When ZrNiBN (P4/nmm, No. 129) is calculated with r2SCAN meta-GGA, the ⟨V_Bader⟩(Zr) is 11.4 Å3, the ⟨V_Bader⟩(Ni) is 10.6 Å3, the ⟨V_Bader⟩(B) is 6.3 Å3 and the ⟨V_Bader⟩(N) is 12.3 Å3. We ran r2SCAN meta-GGA on BaLa14Y (Amm2) and found that its ⟨V_Bader⟩(Ba) is 34.3 Å3, its ⟨V_Bader⟩(La) is 39.6 Å3 and its ⟨V_Bader⟩(Y) is 36.5 Å3. We ran r2SCAN meta-GGA on Nb4W3Mo (Pmmm, No. 47) and found that its ⟨V_Bader⟩(Nb) is 14.5 Å3, its ⟨V_Bader⟩(W) is 19.4 Å3 and its ⟨V_Bader⟩(Mo) is 17.9 Å3. When TaNbPt2 (Cmmm) is calculated with r2SCAN meta-GGA, the ⟨V_Bader⟩(Ta) is 13.5 Å3, the ⟨V_Bader⟩(Nb) is 13.2 Å3 and the ⟨V_Bader⟩(Pt) is 18.9 Å3. When Mg6Pd2Au (P42/mnm, No. 136) is calculated with r2SCAN meta-GGA, the ⟨V_Bader⟩(Mg) is 7.5 Å3, the ⟨V_Bader⟩(Pd) is 42.4 Å3 and the ⟨V_Bader⟩(Au) is 32.4 Å3. When Pd3In2Bi2 (R-3m) is calculated with r2SCAN+rVV10, the ⟨V_Bader⟩(Pd) is 19.2 Å3, the ⟨V_Bader⟩(In) is 17.1 Å3 and the ⟨V_Bader⟩(Bi) is 29.6 Å3. When La2O2Se (P-3m1, No. 164) is calculated with r2SCAN meta-GGA, the ⟨V_Bader⟩(La) is 19.9 Å3, the ⟨V_Bader⟩(O) is 15.6 Å3 and the ⟨V_Bader⟩(Se) is 33.0 Å3. When CaNiIrSi2 (I-4m2, No. 119) is calculated with r2SCAN meta-GGA, the ⟨V_Bader⟩(Ca) is 12.4 Å3, the ⟨V_Bader⟩(Ni) is 13.8 Å3, the ⟨V_Bader⟩(Ir) is 24.2 Å3 and the ⟨V_Bader⟩(Si) is 14.6 Å3. We ran r2SCAN meta-GGA on Ti4Cr2Ga3C3 (C2/c) and found that its ⟨V_Bader⟩(Ti) is 9.4 Å3, its ⟨V_Bader⟩(Cr) is 10.4 Å3, its ⟨V_Bader⟩(Ga) is 19.6 Å3 and its ⟨V_Bader⟩(C) is 11.7 Å3. We ran r2SCAN+U on Nb2MoO6 (C2/m, No. 12) and found that its ⟨V_Bader⟩(Nb) is 9.8 Å3, its ⟨V_Bader⟩(Mo) is 12.2 Å3 and its ⟨V_Bader⟩(O) is 11.0 Å3. When Na3Bi(BO3)(PO4) (P21/m, No. 11) is calculated with r2SCAN meta-GGA, the ⟨V_Bader⟩(Na) is 9.0 Å3, the ⟨V_Bader⟩(Bi) is 19.0 Å3, the ⟨V_Bader⟩(B) is 1.8 Å3, the ⟨V_Bader⟩(P) is 2.9 Å3 and the ⟨V_Bader⟩(O) is 17.4 Å3. We ran r2SCAN meta-GGA on Nb4SnB2P (P-6m2) and found that its ⟨V_Bader⟩(Nb) is 13.6 Å3, its ⟨V_Bader⟩(Sn) is 24.5 Å3, its ⟨V_Bader⟩(B) is 12.6 Å3 and its ⟨V_Bader⟩(P) is 18.3 Å3. We ran r2SCAN meta-GGA on Ca2GeS3 (Immm, No. 71) and found that its ⟨V_Bader⟩(Ca) is 13.1 Å3, its ⟨V_Bader⟩(Ge) is 17.8 Å3 and its ⟨V_Bader⟩(S) is 29.8 Å3. We ran r2SCAN meta-GGA on La2PtZn4Ga3 (P-4m2) and found that its ⟨V_Bader⟩(La) is 22.6 Å3, its ⟨V_Bader⟩(Pt) is 24.3 Å3, its ⟨V_Bader⟩(Zn) is 16.5 Å3 and its ⟨V_Bader⟩(Ga) is 19.7 Å3. When PbS3O10 (Pbcn, No. 60) is calculated with r2SCAN meta-GGA, the ⟨V_Bader⟩(Pb) is 21.3 Å3, the ⟨V_Bader⟩(S) is 4.0 Å3 and the ⟨V_Bader⟩(O) is 15.8 Å3. When Pd4InSb (Pnma, No. 62) is calculated with r2SCAN meta-GGA, the ⟨V_Bader⟩(Pd) is 17.5 Å3, the ⟨V_Bader⟩(In) is 16.0 Å3 and the ⟨V_Bader⟩(Sb) is 17.0 Å3. We ran r2SCAN meta-GGA on Sr2Ag4Sn3Bi (P-4m2) and found that its ⟨V_Bader⟩(Sr) is 21.4 Å3, its ⟨V_Bader⟩(Ag) is 25.1 Å3, its ⟨V_Bader⟩(Sn) is 29.3 Å3 and its ⟨V_Bader⟩(Bi) is 32.0 Å3. We ran r2SCAN meta-GGA on Sr2Ga (C2/m, No. 12) and found that its ⟨V_Bader⟩(Sr) is 32.9 Å3 and its ⟨V_Bader⟩(Ga) is 52.8 Å3. When Y2RhGa6 (P-3m1, No. 164) is calculated with r2SCAN meta-GGA, the ⟨V_Bader⟩(Y) is 15.9 Å3, the ⟨V_Bader⟩(Rh) is 20.7 Å3 and the ⟨V_Bader⟩(Ga) is 18.6 Å3. We ran r2SCAN meta-GGA on Ti3Te4 (C2/m, No. 12) and found that its ⟨V_Bader⟩(Ti) is 12.0 Å3 and its ⟨V_Bader⟩(Te) is 34.9 Å3. When C13H11CoNO6 (P-1) is calculated with r2SCAN+rVV10, the ⟨V_Bader⟩(N) is 12.1 Å3, the ⟨V_Bader⟩(H) is 4.5 Å3, the ⟨V_Bader⟩(Co) is 9.9 Å3, the ⟨V_Bader⟩(C) is 9.2 Å3 and the ⟨V_Bader⟩(O) is 16.5 Å3. We ran r2SCAN meta-GGA on La3AuSn3 (C2/m, No. 12) and found that its ⟨V_Bader⟩(La) is 25.6 Å3, its ⟨V_Bader⟩(Au) is 28.3 Å3 and its ⟨V_Bader⟩(Sn) is 33.6 Å3. We ran r2SCAN meta-GGA on BaSrF2 (R-3m) and found that its ⟨V_Bader⟩(Ba) is 30.3 Å3, its ⟨V_Bader⟩(Sr) is 38.6 Å3 and its ⟨V_Bader⟩(F) is 17.2 Å3. When La3Pd4P4 (Immm) is calculated with r2SCAN meta-GGA, the ⟨V_Bader⟩(La) is 20.9 Å3, the ⟨V_Bader⟩(Pd) is 18.9 Å3 and the ⟨V_Bader⟩(P) is 19.3 Å3. We ran r2SCAN meta-GGA on Mn2Fe4Ga2C (P4/mmm, No. 123) and found that its ⟨V_Bader⟩(Mn) is 10.8 Å3, its ⟨V_Bader⟩(Fe) is 11.8 Å3, its ⟨V_Bader⟩(Ga) is 15.0 Å3 and its ⟨V_Bader⟩(C) is 9.9 Å3. When Nb2RhCu (P4/mmm, No. 123) is calculated with r2SCAN meta-GGA, the ⟨V_Bader⟩(Nb) is 14.3 Å3, the ⟨V_Bader⟩(Rh) is 18.4 Å3 and the ⟨V_Bader⟩(Cu) is 13.6 Å3. When Ca3YSn12 (P4/mmm, No. 123) is calculated with r2SCAN meta-GGA, the ⟨V_Bader⟩(Ca) is 14.4 Å3, the ⟨V_Bader⟩(Y) is 17.3 Å3 and the ⟨V_Bader⟩(Sn) is 30.2 Å3. We ran r2SCAN meta-GGA on LiZnInF6 (P42nm, No. 102) and found that its ⟨V_Bader⟩(Li) is 3.0 Å3, its ⟨V_Bader⟩(Zn) is 8.6 Å3, its ⟨V_Bader⟩(In) is 11.2 Å3 and its ⟨V_Bader⟩(F) is 14.1 Å3. We ran r2SCAN meta-GGA on IrPSe (Pbca, No. 61) and found that its ⟨V_Bader⟩(Ir) is 17.4 Å3, its ⟨V_Bader⟩(P) is 14.3 Å3 and its ⟨V_Bader⟩(Se) is 18.9 Å3. When Ba2SrCu3O6 (P4/mmm, No. 123) is calculated with r2SCAN+U, the ⟨V_Bader⟩(Ba) is 23.7 Å3, the ⟨V_Bader⟩(Sr) is 15.3 Å3, the ⟨V_Bader⟩(Cu) is 14.5 Å3 and the ⟨V_Bader⟩(O) is 13.1 Å3. We ran r2SCAN meta-GGA on Mg5Rh (C2/m) and found that its ⟨V_Bader⟩(Mg) is 12.3 Å3 and its ⟨V_Bader⟩(Rh) is 54.9 Å3. When Na3Y3(BO3)4 (P63mc, No. 186) is calculated with r2SCAN meta-GGA, the ⟨V_Bader⟩(Na) is 8.8 Å3, the ⟨V_Bader⟩(Y) is 11.9 Å3, the ⟨V_Bader⟩(B) is 1.7 Å3 and the ⟨V_Bader⟩(O) is 16.2 Å3.